Computed values

HSE06 on r²SCAN geometries gives a Zn atom (bonded to 5 O; to 4 O without the defect; 3.59 Å from the defect) at interstitial H (charge -1; as H on metal; nearest metals Zn at 1.6 Å, Zn at 1.7 Å, Zn at 2.8 Å, Zn at 3.1 Å and Zn at 3.2 Å) in a-InZnO (In:Zn = 1:3) (remark: such values missed their lab check; a learned potential made the glass; usually not the lowest form at this charge; includes a lasting rearrangement of the glass) a ⁶⁷Zn NMR quadrupolar coupling parameter C_Q of -26.2 MHz.
r2SCAN meta-GGA predicts that a Zn atom (bonded to 4 O; 2.58 Å from the defect) at an O vacancy with one H 5.5 Å away (charge +1; as H on metal; the missing O was bonded to 1 In and 2 Ga; the metals nearest to the vacant site are Ga at 1.8 Å, Ga at 2.1 Å, In at 2.3 Å, Ga at 2.8 Å and Ga at 3.3 Å) in amorphous multicomponent oxide with In, Ga and Zn cations in a mole ratio of 2:3:1 (remark: such values missed their lab check; a learned potential made the glass; the sign means little, as η is near 1) has a ⁶⁷Zn NMR quadrupolar coupling parameter C_Q of 18.8 MHz and an electric-field-gradient (EFG) asymmetry η of 0.93.